{"compound": "polar orthorhombic (Pca21) HfO₂ with Al on 6.25% of the cation sites and compensating vacancies on 1.56% of the O sites", "system": "(001)-oriented film at +2% epitaxial strain, biaxial, one Hf₃₀Al₂O₆₃ special quasirandom structure, uniform switching through the t-phase", "method": "PBEsol", "remark": "not checked against measurements; the tetragonal structure is no minimum here, so the path may pass by others", "barrier height for polarization switching [meV per formula unit]": 30.6, "reaction energy of polarization switching, E_final − E_initial, without dopant rearrangement [meV per formula unit]": 29.1, "spontaneous polarization Ps (half the switched charge along c) [μC/cm²]": 37.1}
{"compound": "HfSiO₄", "space_group": "I4₁/amd", "system": "P_Si, charge +1, D2d symmetry, local vibrational mode: the only one", "method": "r2SCAN", "remark": "may lie within the host's longitudinal optical band", "fractional contribution of the defect's phosphorus atom to the kinetic energy of the mode": 0.29, "fraction of the mode's kinetic energy on an O atom 1.54 Å from the defect's P (largest fraction among 4 such atoms)": 0.11, "mode kinetic energy fraction on O at 1.54 Å from the defect P atom (2nd highest value among 4 such neighbors)": 0.11, "kinetic energy distribution (KED) fraction for the 3rd most contributing of 4 O atoms located 1.54 Å from the defect P": 0.11, "proportion of the mode's vibrational kinetic energy localized on one O neighbor 1.54 Å from the P of the defect (4th highest of 4 such neighbors)": 0.11, "inclination to the c axis of the motion of the phosphorus atom in the defect [°]": 0}
{"compound": "F(ads) on bare Al(111), atomic adsorption", "system": "coverage of 0.91 × 10¹⁴ cm⁻²", "method": "RPBE", "remark": "the same calculation in r2SCAN+rVV10 missed its lab check", "adsorption energy (negative if bound) [eV]": -4.95, "adsorption energy with respect to 1/2 F₂(g) [eV]": -3.97}
{"compound": "gas-phase reaction SiH2Cl2 → SiHCl + HCl", "method": "rev-vdW-DF2//PBE0-D3(BJ)", "remark": "the same calculation in ωB97M-V missed its lab check on main-group barriers; the saddle lies below the separated products", "one-step enthalpy of activation, 298 K [kJ mol⁻¹]": 252.3}
{"compound": "ZnSe", "space_group": "F4̄3m", "system": "V_Se at the (111) ISF, net charge 0 e", "method": "HSE06 on r²SCAN geometries", "remark": "not checked against measurements", "E_seg at the site nearest the fault plane, negative for binding [eV]": -0.005, "ΔE_seg (most favorable site near the fault, negative = segregation favored) [eV]": -0.073}
{"compound": "free-standing (101) slab of polar orthorhombic (Pca21) HfO₂ with 8 cation layers", "system": "c as the polar axis, each termination takes up 3 HCl per cell of area 36 Å², terminations named for their as-cleaved polarity", "method": "r²SCAN+rVV10", "remark": "not checked against measurements; the film left that phase as it relaxed, and what it became depends on the search", "Δd_1,2/d_bulk (cation layers counted from the positive-polarization face) [%]": 6.1, "Δd_2,3/d_bulk (cation layers counted from the positive-polarization face) [%]": 7.3, "Δd_3,4/d_bulk (cation layers counted from the positive-polarization face) [%]": 5.9, "Δd_4,5/d_bulk (cation layers counted from the positive-polarization face) [%]": 7.7, "Δd_5,6/d_bulk (cation layers counted from the positive-polarization face) [%]": 5.6, "Δd_6,7/d_bulk (cation layers counted from the positive-polarization face) [%]": 7.5}
{"compound": "bare (110)-oriented molybdenum surface", "system": "ordered monolayer of the alcohol C18H38O (R-OH → RO* + ½ H2, R = octadecyl)", "method": "BEEF-vdW on rev-vdW-DF2 geometries", "remark": "not checked against measurements; a small difference, which magnifies errors", "incremental reaction energy per added molecule (3.58 → 4.09 nm⁻², negative if exothermic) [eV]": -2.5, "incremental reaction energy per added molecule (4.09 → 4.77 nm⁻², negative if exothermic) [eV]": -2.2}
{"compound": "CH₃CH(CH₃)NC(CH₃)NC(CH₂)CH₂(ads) → CH₃C(CH₃)NC(CH₃)NC(CH₂)CH₂(ads) + H(ads) on the Cu(111) surface", "method": "harmonic transition-state theory on r²SCAN+rVV10//rev-vdW-DF2", "remark": "the same calculation in rev-vdW-DF2 missed its lab check on barriers", "200 °C forward rate constant, log10(k/s⁻¹)": 0.9, "300 °C forward rate constant, log10(k/s⁻¹)": 3.1, "400 °C forward rate constant, log10(k/s⁻¹)": 4.6, "log10 kb (s⁻¹ per site, unit coverages) at 300 °C": 7.3}